DFT results

## Sc3Ag4Ge2 (space group P31m), neutral Ag interstitial, 27-atom cell, from the pure elements
PET-OMat-S (machine-learned potential) results
defect formation enthalpy ΔHf: 2.38 eV

## MoRh7 (space group No. 225), neutral point defect V_Rh (next to 12 Rh), in the rhodium-rich limit, using a cell of 32 atoms
r2SCAN meta-GGA results
defect formation enthalpy ΔHf: 1.93 eV

## GeNi6Pt (space group No. 187), neutral point defect Pt_Ni (site 1 of 2), relative to the pure elements, supercell of 24 atoms
GGA-PBEsol results
defect formation enthalpy ΔHf: 0.16 eV

## Cd2Se5Zn3 (space group No. 160), neutral point defect V_Se (site 4 of 5), relative to the pure elements, supercell of 40 atoms
r2SCAN meta-GGA results
defect formation enthalpy ΔHf: 2.68 eV

## B2CNp (space group No. 166), neutral point defect V_C, relative to the pure elements, supercell of 24 atoms
DFT-LDA results
remark: doubtful: it includes the strain energy of another functional's geometry
defect formation enthalpy ΔHf: 1.49 eV

## PdZn2Zr2 (space group No. 127), neutral point defect H_i, relative to the pure elements, supercell of 30 atoms
PET-OMAD-S (machine-learned potential) results
defect formation enthalpy ΔHf: -0.76 eV

## AgSb3Sn2 (space group No. 9), neutral point defect V_Sb (site 3 of 3), relative to the pure elements, supercell of 36 atoms
MACE-MPA-0 (machine-learned potential) results
defect formation enthalpy ΔHf: 0.32 eV

## HgPb2Sn3Te6 (space group No. 2), neutral point defect V_Sn (site 1 of 2), relative to the pure elements, supercell of 36 atoms
r2SCAN+rVV10 results
remark: doubtful: it includes the strain energy of another functional's geometry
defect formation enthalpy ΔHf: 0.82 eV